Simulation summary

rutile-type ruthenium dioxide by vdW-DF2 -> local spin moment on Ru 0.00 Bohr magnetons